{"formula": "MoAl2", "sg": "P4/mmm", "case": "-0.75% biaxial strain in the (001) plane", "xc": "PBE", "strain perpendicular to the (001) plane [%]": 0.381}
{"formula": "RbZn4As3", "sg": "P4/mmm", "case": "-0.75% biaxial strain in the (001) plane", "xc": "PBE", "strain perpendicular to the (001) plane [%]": 0.535}
{"formula": "defect chalcopyrite zinc indium telluride", "case": "+1% biaxial strain in the (001) plane", "xc": "LDA", "strain perpendicular to the (001) plane [%]": -1.070}
{"formula": "FePdNi6", "sg": "P4/mmm", "case": "+4.5% biaxial strain in the (001) plane", "xc": "PBEsol", "strain perpendicular to the (001) plane [%]": -5.676}
{"formula": "Cd2SSe", "sg": "P-4m2", "case": "-3.6% biaxial strain in the (001) plane", "xc": "PBE", "strain perpendicular to the (001) plane [%]": 4.866}
{"formula": "defect chalcopyrite mercury thiogallate", "sg": "I-4", "case": "+1% biaxial strain in the (001) plane", "xc": "PBEsol", "strain perpendicular to the (001) plane [%]": -1.143}
{"formula": "AgCuAl6", "sg": "P4/mmm", "case": "+1.6% biaxial strain in the (001) plane", "xc": "LDA", "strain perpendicular to the (001) plane [%]": -1.234}
{"formula": "cristobalite-type boron arsenate", "case": "+3% biaxial strain in the (001) plane", "xc": "PBEsol", "strain perpendicular to the (001) plane [%]": -2.479}